DFT results

amorphous In-Ga-Zn oxide (In:Ga:Zn = 1:3:2), O atom (bonded to 1 In and 2 Ga; 3.86 Å from the defect) at interstitial H (charge +1; as a hydroxyl; nearest metals Ga at 2.3 Å, Zn at 2.4 Å, Zn at 2.7 Å, Zn at 2.7 Å and Ga at 3.2 Å) by r2SCAN (remark: not checked against measurements; a learned potential made the glass; without the cell's charged background, about 0.2 eV higher per unit of positive charge; with the core hole its sign may differ) => ΔEB(O 1s, initial state) with respect to the pristine-film O average 0.01 eV, initial-state oxygen 1s core-electron binding energy minus that of the same atom without the defect 0.01 eV
Bi-substituted Si3Ge (P-4m2, 4.17% of the Si sublattice, dopant concentration 1.5×10²¹ cm⁻³), ordered alloy, periodic array of neutral dopants, site beside 2 Si and 2 Ge, at the undoped r2SCAN lattice, site symmetry mm2, no spin-orbit coupling by r2SCAN (remark: the same calculation in HSE06 missed its lab check; another form is close in energy, and other methods may prefer it) => m_opt,∥c (undoped host, RBA, matched electron concentration) 0.491 m_0, conductivity effective mass perpendicular to c (pristine host, rigid-band model, same electron density) 0.447 m_0
adsorbed NH2 on CH3-terminated amorphous SiO2, with 4.1 CH3 per nm² bonded to surface Si, coverage 0.69 per nm², intact by ωB97M-V//r2SCAN+rVV10 (remark: not checked against measurements; one small patch, and a learned potential made the glass) => adsorption energy E_ads (negative = exothermic) -0.36 eV
amorphous oxide with a metal composition of In:Ga:Zn = 3:1:2, O atom (bonded to 3 In; 3.12 Å from the defect) at an O vacancy (charge 0; the missing O was bonded to 2 In and 1 Ga; nearest metals In at 1.7 Å, In at 1.9 Å, Ga at 2.3 Å, In at 3.3 Å and In at 3.7 Å) by r2SCAN (remark: not checked against measurements; a learned potential made the glass; it may ionize in a larger cell; with the core hole its sign may differ) => ΔEB(O 1s, initial state) with respect to the pristine-film O average 0.04 eV, initial-state oxygen 1s core-electron binding energy minus that of the same atom without the defect -0.20 eV
the second transition state in the aqueous cleavage of the Ge-S bond of Ge(OH)3-SGeH3 (a cluster model of sulfur-passivated germanium) by acid hydrolysis with H3O⁺, 3 further explicit waters, etchant at 1 mol/L, associative path; at this point: Ge-S breaks and H transfer by B3LYP-D4/C-PCM => Ge-S bond distance (bond to the leaving group) 2.717 Å, magnitude of the imaginary frequency ν‡ 547 cm⁻¹
Ru(0001)-(2×2) with 0.25 ML of O in hcp sites, surface Ru atom (bonded to H and 9 Ru, and to C of the adsorbate; 1.1 Å below the adsorbate-free surface's top heavy atom) beside intact adsorbed CoCp2, coverage 0.99 per nm² by r2SCAN+rVV10 => interatomic distance between bonded Ru and H atoms 1.82 Å, length of the shortest ruthenium–ruthenium bond 2.61 Å, upper end of the Ru–Ru bond-length range 2.73 Å, d(Ru–C_ads) 2.22 Å
amorphous HfO2 with 6.7×10¹⁴ OH/cm², reaction [C5H9O2]* + HfCp(NMe2)3 → NMe2* + [C5H9O2]Hf(C5H5)(NMe2)2* (HfCp(NMe2)3 = (cyclopentadienyl)tris(dimethylamido)hafnium) at a full inhibitor layer of pivalic acid (bound by tBuCOOH + OH* → C5H9O2* + H2O; 3.3 per nm²), less one molecule per cell,, 1.19 nm² cell by r2SCAN+rVV10 (remark: an unconfirmed saddle; one patch of a glass that a learned potential made) => shorter of the two Hf-O distances involved in the reaction at the transition state 2.43 Å, longer of the two Hf-O distances involved in the reaction at the transition state 3.18 Å, shorter of the two N-Hf distances involved in the reaction at the transition state 2.19 Å, longer of the two N-Hf distances involved in the reaction at the transition state 2.90 Å
diamond-cubic Ge (space group Fd-3m), N on Ge's site, net spin 0 μB at charge +1 and 1 μB at charge 0 by DD-r2SCAN (remark: such values missed their lab check) => PL band width W(0 K) for electron capture by the +1 state 0.05 eV, emission FWHM at 0 K for hole capture in charge state 0 0.06 eV
zinc-blende BP, W_i defect by HSE06 (remark: a lower state may be missing; this method missed its lab check) => lowest stable defect charge state 0.00 e
Gd-substituted wurtzite Al0.83Sc0.17N (8.33% cation-site substitution), stress-free, one quasi-random Al36Sc8Gd4N48 cell, uniform polarization reversal through the layered hexagonal structure by HSE06 on r2SCAN+rVV10 geometries (remark: not checked against measurements) => switching barrier Eb 167.5 meV per formula unit
HF2⁻-mediated Si–O bond scission in the SiO2 model cluster Si(OH)3-OSi(OH)3 in water, 6 further explicit waters, etchant at 1 mol/L, an alternative to the lowest path found, associative path by PBE0-D3(BJ)/SMD//B3LYP-D4 (remark: this method missed its lab check) => Gibbs energy of activation at 25 °C taken as the largest increase from the reactants or any preceding minimum 51.5 kJ mol⁻¹
oxidation of the Si–Ge bond in Si(OSiH3)2(GeH3)-GeH3 (a cluster model of native-oxide-covered SiGe) by aqueous H2O2, 3 further explicit waters, etchant at 1 mol/L, multistep oxidation by ωB97M-V/SMD//B3LYP-D4 (remark: this method missed its lab check; in ωB97M-V/SMD it lies below a neighboring minimum, so is no barrier from that side) => ΔG at 25 °C from the separated reactants to the first transition state (Si–O bond formation with hydrogen transfer) 66.5 kJ mol⁻¹
gaseous SiH2(NHMe2), name: (dimethylamine)dihydridosilicon by CCSD(T)//ωB97X-D3(BJ) (remark: not checked against measurements; the ion is at best metastable) => vertical detachment energy (VDE) of the anion as a loosely bound fragment complex 1.36 eV
gaseous LaI3⁺, doublet, rearranged, cation of: lanthanum triiodide by ωB97X-D3(BJ) => shortest La–I distance 2.813 Å
adsorbed SiCl3F on Si-terminated Mo3Si(110) by detailed balance with unit sticking on rev-vdW-DF2 (remark: this method missed its lab check on binding energies) => desorption rate constant at 200 °C, log10(k/s⁻¹) 12.3, desorption rate constant at 300 °C, log10(k/s⁻¹) 12.9, desorption rate constant at 400 °C, log10(k/s⁻¹) 13.2
NiSi (space group Pnma), dissolved In, rich limits set by the pure elements or spontaneous vacancies, ignoring other compounds by RPBE on r2SCAN geometries (remark: the same calculation in r2SCAN missed its lab check; this route is in doubt) => activation energy for Si-vacancy-mediated diffusion at equilibrium under Ni-rich conditions, referenced to the most stable site 1.75 eV, activation energy for Si-vacancy-mediated diffusion at equilibrium under Si-rich conditions, referenced to the most stable site 2.68 eV